The reaction [C5H7O2]* + Ta(NMe2)5 → NMe2* + [C5H7O2]Ta(NMe2)4* (Ta(NMe2)5 = pentakis(dimethylamido)tantalum) at a full inhibitor layer of acetylacetone (enol) (bound by Hacac → C5H7O2* + ½ H2; 2.7 per nm²), less one molecule per cell, on clean Cu(111) (1.48 nm² supercell, gas pressure 10 Pa) was studied in transition-state theory on rev-vdW-DF2//r²SCAN+rVV10 (remark: not checked against measurements; a product has no bond to the surface, and might desorb; from a constrained structure, not a true saddle; with estimated vibrations), where its log10 of the net rate per site in s⁻¹, ignoring competing reactions (150 °C) equals -2.4, its log10 of the net rate per site in s⁻¹, ignoring competing reactions (250 °C) equals -2.3 and its log10 of the net rate per site in s⁻¹, ignoring competing reactions (350 °C) equals -2.2.
The reaction [C2H5O]* + MoCl5 → Cl* + [C2H5O]MoCl4 at a full inhibitor layer of ethanol (bound by EtOH → C2H5O* + ½ H2; 6.7 per nm²) on bare W(110) (1.48 nm² cell, gas at 10 Pa) was studied in transition-state theory on r²SCAN+rVV10 (remark: not checked against measurements; a lower path may exist; each molecule is taken to wait as the bound ion; from a constrained structure, not a true saddle; other bonds change too; the adsorbed precursor is ionized, so this holds only at about one per cell; the separated products may be too high; with estimated vibrations), where its log10 of the net rate per site in s⁻¹, ignoring competing reactions (250 °C) equals -0.6, its log10 of the net rate per site in s⁻¹, ignoring competing reactions (400 °C) equals 2.1 and its log10 of the net rate per site in s⁻¹, ignoring competing reactions (550 °C) equals 3.1.
The reaction BuSH → C4H9S* + H* (by C-H scission; BuSH = butanethiol) on clean Ir(111) (1.02 nm² supercell, gas pressure 10 Pa) was studied in transition-state theory on rev-vdW-DF2//r²SCAN+rVV10 (remark: this method missed its lab check on sticking probabilities; assumes that the H is carried off; with estimated vibrations), where its log10 of the net rate per site in s⁻¹, ignoring competing reactions (150 °C) equals 4.4, its log10 of the net rate per site in s⁻¹, ignoring competing reactions (250 °C) equals 4.4, its log10 of the net rate per site in s⁻¹, ignoring competing reactions (350 °C) equals 4.3 and its log10 of the net rate per site in s⁻¹, ignoring competing reactions (450 °C) equals 4.3.
Within transition-state theory on r²SCAN+rVV10, the reaction Ru(tmm)(CO)3 → Ru(tmm)(CO)2* + CO (Ru(tmm)(CO)3 = tricarbonyl(trimethylenemethane)ruthenium) at a full inhibitor layer of acetic acid (bound by AcOH + OH* → C2H3O2* + H2O; 4.1 per nm²) on amorphous TiO<sub>2</sub> with 4.1×10¹⁴ OH/cm² (1.46 nm² supercell, gas pressure 10 Pa) (remark: not checked against measurements; an unconfirmed saddle; one patch of a glass that a learned potential made; with estimated vibrations) is found to have a log10 of the net rate per site in s⁻¹, ignoring competing reactions (150 °C) of -15.1, a log10 of the net rate per site in s⁻¹, ignoring competing reactions (250 °C) of -12.4 and a log10 of the net rate per site in s⁻¹, ignoring competing reactions (350 °C) of -10.5.
The reaction N-H* + MoCl5 → N-MoCl4* + HCl at a full inhibitor layer of methanesulfonic acid (bound by MeSO3H + NH2* → CH3SO3* + NH3; 3.4 per nm²) on a-Si<sub>3</sub>N<sub>4</sub> with 4.3 NH<sub>2</sub>/nm² and 4.3 NH/nm² (1.16 nm² supercell, gas pressure 10 Pa) was studied in transition-state theory on rev-vdW-DF2//r²SCAN+rVV10 (remark: not checked against measurements; an unconfirmed saddle; its edge-sharing tetrahedra may be unusually reactive; one patch of a glass that a learned potential made; the slab has a lower form; with estimated vibrations), where its log10 of the net rate per site in s⁻¹, ignoring competing reactions (250 °C) equals -16.9, its log10 of the net rate per site in s⁻¹, ignoring competing reactions (400 °C) equals -13.6 and its log10 of the net rate per site in s⁻¹, ignoring competing reactions (550 °C) equals -11.5.
The reaction O-H* + Ru(tmm)(CO)3 → O-Ru(CO)3(tmm·H)* (Ru(tmm)(CO)3 = tricarbonyl(trimethylenemethane)ruthenium) at a full inhibitor layer of trimethoxy(propyl)silane (bound by Si(nPr)(OMe)3 + H* → SiC5H13O2* + CH4O; 1.8 per nm²), less one molecule per cell, on TiN(111) + 1 ML O (next-layer N sites) + 1/3 ML H (on O) (1.62 nm² supercell, gas pressure 10 Pa) was studied in transition-state theory on rev-vdW-DF2//r²SCAN+rVV10 (remark: not checked against measurements; from a constrained structure, not a true saddle; the product can fall back, so it assumes a further step that takes 1 s; with estimated vibrations), where its log10 of the net rate per site in s⁻¹, ignoring competing reactions (150 °C) equals -9.1, its log10 of the net rate per site in s⁻¹, ignoring competing reactions (250 °C) equals -10.0 and its log10 of the net rate per site in s⁻¹, ignoring competing reactions (350 °C) equals -10.6.
Within transition-state theory on rev-vdW-DF2//r²SCAN+rVV10, the reaction Mo(PhEt)2 → Mo(PhEt)* + PhEt* (Mo(PhEt)2 = bis(ethylbenzene)molybdenum) at a full inhibitor layer of butanethiol (bound by BuSH → C4H9S* + ½ H2; 5.9 per nm²), less one molecule per cell, on clean Mo(110) (1.54 nm² supercell, gas pressure 10 Pa) (remark: not checked against measurements; a structure isn't fully relaxed; from a constrained structure, not a true saddle; the final products' energy is unknown; the inhibitors move aside, over an unknown barrier; with estimated vibrations) is found to have a log10 of the net rate per site in s⁻¹, ignoring competing reactions (150 °C) of -96.8, a log10 of the net rate per site in s⁻¹, ignoring competing reactions (250 °C) of -78.5 and a log10 of the net rate per site in s⁻¹, ignoring competing reactions (350 °C) of -66.0.
Within transition-state theory on r²SCAN+rVV10, the reaction [C4H10O3P]* + Ru(dmbd)(CO)3 → [C4H10O3P]Ru(dmbd)(CO)2* + CO (Ru(dmbd)(CO)3 = tricarbonyl(2,3-dimethylbutadiene)ruthenium) at a full inhibitor layer of butylphosphonic acid (bound by BuPO3H2 + OH* → PC4H10O3* + H2O; 3.4 per nm²), less one molecule per cell, on amorphous SiO<sub>2</sub> with 4.1×10¹⁴ OH/cm² (1.45 nm² supercell, gas pressure 10 Pa) (remark: not checked against measurements; a higher saddle may lie on the way; an unconfirmed saddle; one patch of a glass that a learned potential made; the reference layer relaxed to a lower form; the slab has a lower form; with estimated vibrations) is found to have a log10 of the net rate per site in s⁻¹, ignoring competing reactions (150 °C) of -12.5, a log10 of the net rate per site in s⁻¹, ignoring competing reactions (250 °C) of -10.4 and a log10 of the net rate per site in s⁻¹, ignoring competing reactions (350 °C) of -8.9.